Ca2HgGa (Fm-3m) by r²SCAN -> minimum plasma frequency over all directions 6.02 eV, largest plasma energy ħω_p along any direction 6.02 eV, r.m.s. velocity on the Fermi surface 8.36 10⁵ m/s, resistivity × mean free path (ρλ) 12.2 10⁻¹⁶ Ω m², ρ0λ along the optimal transport axis 12.2 10⁻¹⁶ Ω m², resistivity–mean free path product along the least favorable axis 12.2 10⁻¹⁶ Ω m²
AuTh₂N₂ (gold thorium nitride) (I4/mmm) by GGA-PBEsol -> minimum plasma frequency over all directions 1.26 eV, largest plasma energy ħω_p along any direction 4.03 eV, r.m.s. velocity on the Fermi surface 4.98 10⁵ m/s, resistivity × mean free path (ρλ) 22.3 10⁻¹⁶ Ω m², ρ0λ along the optimal transport axis 15.6 10⁻¹⁶ Ω m², resistivity–mean free path product along the least favorable axis 146.5 10⁻¹⁶ Ω m²
gamma′-Fe₄N by GGA-PBE -> minimum plasma frequency over all directions 3.75 eV, largest plasma energy ħω_p along any direction 3.75 eV, r.m.s. velocity on the Fermi surface 2.69 10⁵ m/s, resistivity × mean free path (ρλ) 11.0 10⁻¹⁶ Ω m², ρ0λ along the optimal transport axis 11.0 10⁻¹⁶ Ω m², resistivity–mean free path product along the least favorable axis 11.0 10⁻¹⁶ Ω m²
intermetallic CaZn₃ (P6₃/mmc) by r²SCAN -> minimum plasma frequency over all directions 5.21 eV, largest plasma energy ħω_p along any direction 6.53 eV, r.m.s. velocity on the Fermi surface 7.90 10⁵ m/s, resistivity × mean free path (ρλ) 12.5 10⁻¹⁶ Ω m², ρ0λ along the optimal transport axis 9.9 10⁻¹⁶ Ω m², resistivity–mean free path product along the least favorable axis 14.3 10⁻¹⁶ Ω m²
Y₃Se₄ (yttrium selenide) (Pm3̄m) by r²SCAN+rVV10 -> minimum plasma frequency over all directions 3.73 eV, largest plasma energy ħω_p along any direction 3.73 eV, r.m.s. velocity on the Fermi surface 8.11 10⁵ m/s, resistivity × mean free path (ρλ) 28.8 10⁻¹⁶ Ω m², ρ0λ along the optimal transport axis 28.8 10⁻¹⁶ Ω m², resistivity–mean free path product along the least favorable axis 28.8 10⁻¹⁶ Ω m²
LaCdGa (P63mc) by GGA-PBEsol -> minimum plasma frequency over all directions 0.85 eV, largest plasma energy ħω_p along any direction 1.56 eV, r.m.s. velocity on the Fermi surface 3.88 10⁵ m/s, resistivity × mean free path (ρλ) 119.4 10⁻¹⁶ Ω m², ρ0λ along the optimal transport axis 96.5 10⁻¹⁶ Ω m², resistivity–mean free path product along the least favorable axis 226.9 10⁻¹⁶ Ω m²
VMo₂P (vanadium molybdenum phosphide) (I4̄2m) by r²SCAN -> minimum plasma frequency over all directions 1.91 eV, largest plasma energy ħω_p along any direction 2.72 eV, resistivity × mean free path (ρλ) 24.4 10⁻¹⁶ Ω m², ρ0λ along the optimal transport axis 17.7 10⁻¹⁶ Ω m², resistivity–mean free path product along the least favorable axis 30.2 10⁻¹⁶ Ω m², r.m.s. velocity on the Fermi surface 2.12 10⁵ m/s
Ni₂Po₂Br (R3̄m) by r²SCAN -> minimum plasma frequency over all directions 1.21 eV, largest plasma energy ħω_p along any direction 3.88 eV, r.m.s. velocity on the Fermi surface 4.67 10⁵ m/s, resistivity × mean free path (ρλ) 22.3 10⁻¹⁶ Ω m², ρ0λ along the optimal transport axis 15.7 10⁻¹⁶ Ω m², resistivity–mean free path product along the least favorable axis 143.2 10⁻¹⁶ Ω m²
zvyagintsevite (Pd₃Pb) by r²SCAN -> minimum plasma frequency over all directions 1.82 eV, largest plasma energy ħω_p along any direction 1.82 eV, r.m.s. velocity on the Fermi surface 3.52 10⁵ m/s, resistivity × mean free path (ρλ) 62.2 10⁻¹⁶ Ω m², ρ0λ along the optimal transport axis 62.2 10⁻¹⁶ Ω m², resistivity–mean free path product along the least favorable axis 62.2 10⁻¹⁶ Ω m²
Cs₂Mo₃Te₃ (cesium molybdenum telluride) (P6̄m2) by GGA-PBEsol -> minimum plasma frequency over all directions 0.64 eV, largest plasma energy ħω_p along any direction 3.29 eV, r.m.s. velocity on the Fermi surface 3.30 10⁵ m/s, resistivity × mean free path (ρλ) 50.2 10⁻¹⁶ Ω m², ρ0λ along the optimal transport axis 19.6 10⁻¹⁶ Ω m², resistivity–mean free path product along the least favorable axis 230.8 10⁻¹⁶ Ω m²
Ca₂Cu₂I (calcium copper iodide) (P6₃/mmc) by r²SCAN -> minimum plasma frequency over all directions 1.06 eV, largest plasma energy ħω_p along any direction 4.70 eV, r.m.s. velocity on the Fermi surface 6.12 10⁵ m/s, resistivity × mean free path (ρλ) 21.0 10⁻¹⁶ Ω m², ρ0λ along the optimal transport axis 14.5 10⁻¹⁶ Ω m², resistivity–mean free path product along the least favorable axis 187.9 10⁻¹⁶ Ω m²
LaRu2Si2 (I4/mmm) by r²SCAN -> minimum plasma frequency over all directions 3.37 eV, largest plasma energy ħω_p along any direction 5.49 eV, r.m.s. velocity on the Fermi surface 5.73 10⁵ m/s, resistivity × mean free path (ρλ) 16.8 10⁻¹⁶ Ω m², ρ0λ along the optimal transport axis 10.3 10⁻¹⁶ Ω m², resistivity–mean free path product along the least favorable axis 24.7 10⁻¹⁶ Ω m²
TaW₂C (tantalum tungsten carbide) (I4/mmm) by r²SCAN -> minimum plasma frequency over all directions 6.89 eV, largest plasma energy ħω_p along any direction 7.37 eV, r.m.s. velocity on the Fermi surface 9.02 10⁵ m/s, resistivity × mean free path (ρλ) 9.1 10⁻¹⁶ Ω m², ρ0λ along the optimal transport axis 8.1 10⁻¹⁶ Ω m², resistivity–mean free path product along the least favorable axis 9.7 10⁻¹⁶ Ω m²
intermetallic Li₂ZnAl (F4̄3m) by r²SCAN -> minimum plasma frequency over all directions 7.26 eV, largest plasma energy ħω_p along any direction 7.26 eV, r.m.s. velocity on the Fermi surface 11.32 10⁵ m/s, resistivity × mean free path (ρλ) 10.7 10⁻¹⁶ Ω m², ρ0λ along the optimal transport axis 10.7 10⁻¹⁶ Ω m², resistivity–mean free path product along the least favorable axis 10.7 10⁻¹⁶ Ω m²
Ti₂CN (I4₁/amd) by r²SCAN -> minimum plasma frequency over all directions 4.32 eV, largest plasma energy ħω_p along any direction 6.04 eV, r.m.s. velocity on the Fermi surface 6.11 10⁵ m/s, resistivity × mean free path (ρλ) 10.2 10⁻¹⁶ Ω m², ρ0λ along the optimal transport axis 8.9 10⁻¹⁶ Ω m², resistivity–mean free path product along the least favorable axis 14.9 10⁻¹⁶ Ω m²
intermetallic MgIrAl₂ (P4₂/mnm) by GGA-PBE -> minimum plasma frequency over all directions 1.81 eV, largest plasma energy ħω_p along any direction 1.96 eV, r.m.s. velocity on the Fermi surface 2.63 10⁵ m/s, resistivity × mean free path (ρλ) 55.2 10⁻¹⁶ Ω m², ρ0λ along the optimal transport axis 45.2 10⁻¹⁶ Ω m², resistivity–mean free path product along the least favorable axis 62.1 10⁻¹⁶ Ω m²
Ba₃TlN (barium thallium nitride) (P6₃/mmc) by GGA-PBEsol -> minimum plasma frequency over all directions 2.41 eV, largest plasma energy ħω_p along any direction 3.03 eV, r.m.s. velocity on the Fermi surface 3.45 10⁵ m/s, resistivity × mean free path (ρλ) 21.8 10⁻¹⁶ Ω m², ρ0λ along the optimal transport axis 19.6 10⁻¹⁶ Ω m², resistivity–mean free path product along the least favorable axis 28.1 10⁻¹⁶ Ω m²
NbPdSi (Pnma) by GGA-PBE -> minimum plasma frequency over all directions 2.58 eV, largest plasma energy ħω_p along any direction 2.77 eV, r.m.s. velocity on the Fermi surface 2.61 10⁵ m/s, resistivity × mean free path (ρλ) 19.4 10⁻¹⁶ Ω m², ρ0λ along the optimal transport axis 18.0 10⁻¹⁶ Ω m², resistivity–mean free path product along the least favorable axis 20.9 10⁻¹⁶ Ω m²
NaBiNb₂S₄ (sodium bismuth niobium sulfide) (R3̄m) by r²SCAN+rVV10 -> minimum plasma frequency over all directions 0.83 eV, largest plasma energy ħω_p along any direction 4.73 eV, r.m.s. velocity on the Fermi surface 11.30 10⁵ m/s, resistivity × mean free path (ρλ) 40.9 10⁻¹⁶ Ω m², ρ0λ along the optimal transport axis 28.8 10⁻¹⁶ Ω m², resistivity–mean free path product along the least favorable axis 250.0 10⁻¹⁶ Ω m²
LaCuSb₂ (lanthanum copper antimonide) (P4/nmm) by r²SCAN+rVV10 -> minimum plasma frequency over all directions 1.52 eV, largest plasma energy ħω_p along any direction 5.84 eV, r.m.s. velocity on the Fermi surface 7.91 10⁵ m/s, resistivity × mean free path (ρλ) 21.0 10⁻¹⁶ Ω m², ρ0λ along the optimal transport axis 15.2 10⁻¹⁶ Ω m², resistivity–mean free path product along the least favorable axis 90.4 10⁻¹⁶ Ω m²
CsPd₃HgS₂ (cesium palladium mercury sulfide) (R3̄m) by r²SCAN -> minimum plasma frequency over all directions 0.17 eV, largest plasma energy ħω_p along any direction 4.46 eV, r.m.s. velocity on the Fermi surface 6.85 10⁵ m/s, resistivity × mean free path (ρλ) 25.4 10⁻¹⁶ Ω m², ρ0λ along the optimal transport axis 16.9 10⁻¹⁶ Ω m², current spin polarisation (positive for majority spin) 0.0 %
Ta₂Ru₃RhB₄ (tantalum ruthenium rhodium boride) (P1) by GGA-PBE -> minimum plasma frequency over all directions 1.34 eV, largest plasma energy ħω_p along any direction 2.18 eV, r.m.s. velocity on the Fermi surface 1.26 10⁵ m/s, resistivity × mean free path (ρλ) 21.5 10⁻¹⁶ Ω m², ρ0λ along the optimal transport axis 14.4 10⁻¹⁶ Ω m², resistivity–mean free path product along the least favorable axis 34.9 10⁻¹⁶ Ω m²
CsCu₄P₂ (cesium copper phosphide) (Cmmm) by r²SCAN -> minimum plasma frequency over all directions 1.20 eV, largest plasma energy ħω_p along any direction 4.97 eV, r.m.s. velocity on the Fermi surface 6.31 10⁵ m/s, resistivity × mean free path (ρλ) 20.0 10⁻¹⁶ Ω m², ρ0λ along the optimal transport axis 13.9 10⁻¹⁶ Ω m², resistivity–mean free path product along the least favorable axis 111.3 10⁻¹⁶ Ω m²
intermetallic LiZrPt₂ (Fm3̄m) by r²SCAN -> minimum plasma frequency over all directions 7.05 eV, largest plasma energy ħω_p along any direction 7.05 eV, r.m.s. velocity on the Fermi surface 8.17 10⁵ m/s, resistivity × mean free path (ρλ) 8.2 10⁻¹⁶ Ω m², ρ0λ along the optimal transport axis 8.2 10⁻¹⁶ Ω m², resistivity–mean free path product along the least favorable axis 8.2 10⁻¹⁶ Ω m²
Sc4Se4S (I4/m) by r²SCAN -> minimum plasma frequency over all directions 3.36 eV, largest plasma energy ħω_p along any direction 4.03 eV, r.m.s. velocity on the Fermi surface 4.88 10⁵ m/s, resistivity × mean free path (ρλ) 19.2 10⁻¹⁶ Ω m², ρ0λ along the optimal transport axis 16.6 10⁻¹⁶ Ω m², resistivity–mean free path product along the least favorable axis 20.9 10⁻¹⁶ Ω m²
IrTe2 (P-3m1) by GGA-PBE -> minimum plasma frequency over all directions 3.63 eV, largest plasma energy ħω_p along any direction 5.14 eV, r.m.s. velocity on the Fermi surface 5.73 10⁵ m/s, resistivity × mean free path (ρλ) 13.8 10⁻¹⁶ Ω m², ρ0λ along the optimal transport axis 11.5 10⁻¹⁶ Ω m², resistivity–mean free path product along the least favorable axis 22.4 10⁻¹⁶ Ω m²
intermetallic LiScCu₂Al₄ (I4/mmm) by r²SCAN -> minimum plasma frequency over all directions 4.12 eV, largest plasma energy ħω_p along any direction 5.65 eV, r.m.s. velocity on the Fermi surface 7.29 10⁵ m/s, resistivity × mean free path (ρλ) 14.4 10⁻¹⁶ Ω m², ρ0λ along the optimal transport axis 12.6 10⁻¹⁶ Ω m², resistivity–mean free path product along the least favorable axis 20.0 10⁻¹⁶ Ω m²
intermetallic PtGaAl (F4̄3m) by r²SCAN -> minimum plasma frequency over all directions 8.39 eV, largest plasma energy ħω_p along any direction 8.39 eV, r.m.s. velocity on the Fermi surface 11.31 10⁵ m/s, resistivity × mean free path (ρλ) 8.1 10⁻¹⁶ Ω m², ρ0λ along the optimal transport axis 8.1 10⁻¹⁶ Ω m², resistivity–mean free path product along the least favorable axis 8.1 10⁻¹⁶ Ω m²
Ir₂Pt₃Al₂P (iridium platinum aluminum phosphide) (P4̄2m) by GGA-PBE -> minimum plasma frequency over all directions 2.05 eV, largest plasma energy ħω_p along any direction 2.35 eV, r.m.s. velocity on the Fermi surface 2.48 10⁵ m/s, resistivity × mean free path (ρλ) 26.8 10⁻¹⁶ Ω m², ρ0λ along the optimal transport axis 25.5 10⁻¹⁶ Ω m², resistivity–mean free path product along the least favorable axis 29.8 10⁻¹⁶ Ω m²
Zr₅MoSb₂ (zirconium molybdenum antimonide) (I4/mcm) by GGA-PBEsol -> minimum plasma frequency over all directions 2.14 eV, largest plasma energy ħω_p along any direction 3.42 eV, r.m.s. velocity on the Fermi surface 2.44 10⁵ m/s, resistivity × mean free path (ρλ) 19.6 10⁻¹⁶ Ω m², ρ0λ along the optimal transport axis 12.3 10⁻¹⁶ Ω m², resistivity–mean free path product along the least favorable axis 27.8 10⁻¹⁶ Ω m²
Sc₂HfSe₄ (scandium hafnium selenide) (Cmmm) by r²SCAN+rVV10 -> minimum plasma frequency over all directions 3.56 eV, largest plasma energy ħω_p along any direction 4.34 eV, r.m.s. velocity on the Fermi surface 5.36 10⁵ m/s, resistivity × mean free path (ρλ) 18.0 10⁻¹⁶ Ω m², ρ0λ along the optimal transport axis 15.2 10⁻¹⁶ Ω m², resistivity–mean free path product along the least favorable axis 21.8 10⁻¹⁶ Ω m²
intermetallic Sc₅Tl₃ (P6₃/mcm) by GGA-PBEsol -> minimum plasma frequency over all directions 1.51 eV, largest plasma energy ħω_p along any direction 1.71 eV, r.m.s. velocity on the Fermi surface 1.30 10⁵ m/s, resistivity × mean free path (ρλ) 29.3 10⁻¹⁶ Ω m², ρ0λ along the optimal transport axis 25.7 10⁻¹⁶ Ω m², resistivity–mean free path product along the least favorable axis 31.4 10⁻¹⁶ Ω m²